heavily nitrogen-doped 3C-SiC (F-43m, doping concentration 1.5×10²¹ cm⁻³, 3.12% C-site substitution), non-SOC calculation, ordered array of neutral impurities, host at its undoped r2SCAN lattice constants | TASK on r2SCAN geometries (remark: the same calculation in HSE06 missed its lab check) | calculated doping-induced change in the separation of the host-like conduction and valence band edges -0.012 eV
a-InGaZnO$_4$ cooled at a rate of 270 × 10¹² K/s, H on metal at interstitial H (charge -1) | LAK on r2SCAN geometries (remark: such values missed their lab check, which had only other elements; a learned potential made the glass; some sites aren't minima in HSE06; some sites include a lasting rearrangement of the glass; most sites probably have a lower form) | ²H nuclear quadrupole coupling constant C_Q (mean absolute value, 32 sites) 0.068 MHz | lower end of the range of ²H C_Q magnitudes at 32 sites 0.035 MHz | ²H quadrupole coupling e²qQ/h (C_Q), largest magnitude among 32 sites 0.096 MHz | 1σ spread in the magnitude of C_Q(²H) across 32 sites 0.015 MHz | size of the quadrupole coupling C_Q of ²H (mean over the 5 sites where it's bonded to 1 Ga) 0.079 MHz | size of the quadrupole coupling C_Q of ²H (mean over the 11 sites where it's bonded to 1 In and 1 Zn) 0.076 MHz
monoclinic HfO$_2$ (P2$_1$/c), C$_{O}$-Si$_{Hf}$ complex, most stable configuration of each charge state | r2SCAN (remark: not checked against measurements) | V$_{rel}$ (q = +2, E$_F$ = VBM) -2.4 Å3 | V$_{rel}$ (q = +2, E$_F$ = CBM) -0.7 Å3 | sensitivity of the defect formation energy to biaxial tensile strain in the (001) plane, charge state +2, electron chemical potential at the VBM -57 meV/% | strain derivative of the defect formation energy under uniaxial tension along [100], charge state +2, Fermi level at the VBM -45 meV/%
HfO$_4$Si (I4$_1$/amd), Mg$_{Hf}$ | r2SCAN with HSE06 band edges + a polaron self-interaction correction (remark: a charge may not be stable) | zero-phonon line (ZPL) for electron capture at q = -1 5.69 eV | relaxation energy for electron capture in charge state -1 1.24 eV | mean phonon energy ħω for electron capture at q = -1 79 meV | lower limit on the Huang–Rhys factor for electron capture by a center of charge -1 15.7 | classical barrier for electron capture by multiphonon emission at a center of charge -1 4.01 eV | luminescence band width at 300 K for capture of an electron by the defect with charge -1 0.77 eV
Pca2₁ HfO$_2$ with Sc on 12.5% and Nb on 12.5% of the cation sites, 0 GPa, Hf$_{24}$Sc$_4$Nb$_4$O$_{64}$ quasirandom supercell, single configuration, single domain, 1-axis on the long axis, 3-axis on the polarization vector as defined from cubic fluorite | r2SCAN+rVV10 (remark: not checked against measurements) | 33 component of the piezoelectric strain tensor d -1.8 pm/V | 31 component of the piezoelectric strain tensor d -4.1 pm/V | 32 component of the piezoelectric strain tensor d -2.2 pm/V | 15 component of the piezoelectric strain tensor d -3.7 pm/V | 24 component of the piezoelectric strain tensor d 7.4 pm/V | effective piezoelectric coefficient d33,f of a clamped film along c -3.62 pm/V
F interstitial in an Ru(0001)/amorphous Al$_2$O$_3$/Ru(0001) stack, 2.2 Å from the outermost electrode layer at interface 1, areal density 10.5×10¹³ cm⁻² | LAK (remark: one site in one model; not checked against measurements) | defect formation energy, E$_F$ set by the metal electrode, μ from the total energy of the F$_2$ molecule -3.86 eV
alpha-Al$_2$O$_3$, N$_{O}$-V$_{O}$ complex, charge 0, spin 1/2, about C1 symmetry, nucleus: O with 4 Al at 1.86 to 1.99 Å, 1.94 Å from the atom with the most spin, mean of 2 alike | r2SCAN on HSE06 geometries (remark: in a test radical the isotropic part was over 25% off the all-electron value) | Fermi contact hyperfine coupling a$_{iso}$ of ¹⁷O -19.3 MHz | electron–nuclear dipolar coupling constant T for ¹⁷O (A∥ = A$_{iso}$ + 2T) -4.69 MHz
free pair of neutral gallium and zirconium atoms, lowest-energy state found, separate α and β spatial orbitals | scalar-relativistic ωB97M-V (remark: unlike r2SCAN's) | N↑ − N↓ at 0.3 Å separation 1 | N↑ − N↓ at 2 Å separation 1
W (Im$\bar{3}$m), boron atoms inserted at random interstitial positions, c = 12.0/100 per lattice site, no phonons, direction-averaged | LDA + Kubo-Greenwood on PBEsol geometries (remark: not checked against measurements; spin-orbit coupling, which is left out, would probably raise it) | residual resistivity ρ$_0$ 65.4 μΩ·cm | residual resistivity per unit defect concentration 5.5 μΩ cm per % of sites
Si(100)-(2×1):H with one H per dimer atom, reaction Si3H8 → SiH(SiH3)2* + H* (opening one of the surface's Si-Si bonds), in-plane cell area 1.18 nm², pressure of the gas 10 Pa | transition-state theory on optB88-vdW//r2SCAN+rVV10 (remark: r2SCAN+rVV10 missed its lab check on sticking probabilities; with estimated vibrations) | log10[k(250 °C)/s⁻¹] for the adsorbed precursor state reacting -7.6
the reaction AlCpI* → Al(Cp)* + I* on Al/Sc-terminated Al3Sc(111) | rev-vdW-DF2 | d(Al–I) at the transition state for the bond being cleaved 3.31 angstrom | imaginary frequency of the transition state (magnitude, rigid slab) 39 cm⁻¹ | ZPE correction to the forward barrier -0.03 eV
tetragonal (P42/nmc) HfO2 with Y on 6.25% of the cation sites, Sc on 6.25% of the cation sites and compensating vacancies on 3.12% of the O sites, stress-free, one quasi-random Hf28Y2Sc2O62 cell | r2SCAN+rVV10 (remark: not checked against measurements; the tetragonal cell is distorted, and is tetragonal only on average) | Hill-averaged bulk modulus 219 GPa | G$_{VRH}$ 85 GPa
polar orthorhombic (Pca21) HfO2 with Be on 3.12% of the cation sites and compensating vacancies on 1.56% of the O sites, stress-free, one quasi-random Hf31BeO63 cell, single domain, axis 1 the long one and 3 along the polarization as counted from fluorite | PBEsol (remark: not checked against measurements) | piezoelectric tensor element e33 -1.61 C/m2 | piezoelectric tensor element e31 -1.51 C/m2 | piezoelectric tensor element e32 -1.47 C/m2 | piezoelectric tensor element e15 -0.16 C/m2 | piezoelectric tensor element e24 0.61 C/m2
fragmentation of an isolated RuO$_2$(OH)$_2$ molecule into RuO$_2$(OH)⁻ and OH upon electron attachment | CCSD(T)//ωB97X-D3(BJ) (remark: not checked against measurements; some of this molecule's thresholds have a large triples correction) | reaction threshold energy from thermochemistry at 0 K 0.00 eV
substitutional N at the O site in a-InGaZnO with In:Ga:Zn = 1:1:2, E$_F$ at the CBM, chemical potentials referenced to ½N$_2$ and ½O$_2$ | r2SCAN (remark: a learned potential made the glass; not checked against measurements, and a related check on crystals missed) | standard deviation of the formation energy over sites, charge state +1 0.50 eV | standard deviation of the formation energy over sites, charge state -1 0.27 eV
HF/β-Si$_3$N$_4$(0001) adsorption system with site densities of 6.0 per nm² for OH and 6.0 per nm² for NH, undissociated, 0.67 molecules/nm² | RPBE-D3//r2SCAN+rVV10 (remark: not checked against measurements; the surface is metastable, as it has a lower form) | adsorption energy E$_{ads}$ (negative = exothermic) -0.44 eV
low-cristobalite SiO$_2$(101) with 4.9 single silanol groups per square nanometre, reaction O-Sn(NMe2)3* + H → O-Sn(NMe2)2* + HNMe2 (ligand's removal by a hydrogen atom; following O-H* + Sn(NMe2)4 → O-Sn(NMe2)3* + HNMe2; the grafted Sn is bonded to one O of the surface), 1.63 nm² supercell | transition-state theory on HSE06-D3(BJ)//r2SCAN+rVV10 with a ωB97M-V cluster correction (remark: not checked against measurements; a barrierless path may exist; a lower path may exist; the surface has already gained unpaired spins) | log10 k (s⁻¹) for barrier crossing from the adsorbed state, 100 °C 1.0 | log10 k (s⁻¹) for barrier crossing from the adsorbed state, 200 °C 3.6 | log10 k (s⁻¹) for barrier crossing from the adsorbed state, 300 °C 5.3 | log10 k (s⁻¹) for barrier crossing from the adsorbed state, 400 °C 6.5
a-InGaZnO (In:Ga:Zn = 5:1:3), Zn atom (bonded to 5 O at 1.90 to 2.42 Å), undefected host, quenched structure no. 4 | r2SCAN with semicore states (remark: such values missed their lab check; a learned potential made the glass) | ⁶⁷Zn quadrupolar coupling constant C_Q -27.4 MHz
(B, Ta) co-doped anatase TiO$_2$ (1 B_Ti + 1 Ta_Ti in 8 f.u.), space group P1, fully optimized lattice, most stable atomic arrangement found | HSE06 on r2SCAN+rVV10 geometries (remark: not checked against measurements) | calculated VBM–CBM gap 3.8 eV
MgO (Fm$\bar{3}$m), shear plane (110), shear direction [001], remaining stresses zero | HSE06 on r2SCAN geometries (remark: the same calculation in r2SCAN missed its lab check; in r2SCAN an instability sets in before the peak) | theoretical strength in shear τ$_{th}$ (estimated at the strain of the r²SCAN stress peak) 44.3 GPa
Sn impurity at the coincidence-matched Cu(111)/Ta(110) (bcc) heterointerface, substituting on the most open Cu site, one solute atom per 0.78 nm², matched at 14:10 surface cells, rotated by 10.2°, Ta strained by 3.1% and -2.7% | r2SCAN (remark: not checked against measurements; an idealized interface, with no sites tried inside the Ta) | impurity segregation energy with respect to the substitutional position in bulk Cu (negative = attractive) -0.49 eV
MnP-structured polycrystalline NiSi metallization line with a 1 nm insulating liner, trench twice as deep as wide, 295 K, diffuse walls, grain length a third of the conductor's width | LAK + a Boltzmann-Landauer line model (remark: not checked against measurements; some of the line model's inputs missed their lab checks; the grain boundaries' resistance may not be converged; the grain boundaries' resistance may depend on the cell) | R/L at 12 nm trench width 3720 Ω/μm
a-InGaZnO (In:Ga:Zn = 3:1:1), In atom (neighbours O at 2.12, 2.14, 2.15, 2.22 and 2.34 Å; H at 1.80 Å; nearest metal Zn at 3.10 Å; 1.8 Å from the defect) at interstitial H (charge -1; as H on metal; nearest metals In at 1.8 Å, In at 2.2 Å, Ga at 2.9 Å, In at 3.0 Å and Zn at 3.7 Å) | r2SCAN (remark: not checked against measurements; a learned potential made the glass; usually not the lowest form at this charge; includes a lasting rearrangement of the glass; without the cell's charged background, about 0.2 eV higher per unit of positive charge; with the core hole its sign may differ) | In 1s binding energy shift in the initial-state approximation, relative to the In mean in the pristine film -0.40 eV | In 1s binding energy shift in the initial-state approximation, relative to the same atom without the defect -0.13 eV
reaction Al(Me-amd)(CH3)* → Al(Me-amd)* + CH3* on Ru(0001), Me-amd: N,N'-dimethylacetamidinate | harmonic transition-state theory on optB88-vdW//rev-vdW-DF2 (remark: the same calculation in rev-vdW-DF2 missed its lab check on barriers; no saddle, as the path falls straight to the products) | log10(k$_1$/s⁻¹), forward step, T = 200 °C 9.2 | log10(k$_1$/s⁻¹), forward step, T = 300 °C 10.0 | log10(k$_1$/s⁻¹), forward step, T = 400 °C 10.3 | 300 °C reverse rate constant per site at unit coverages, log10(k/s⁻¹) 13.1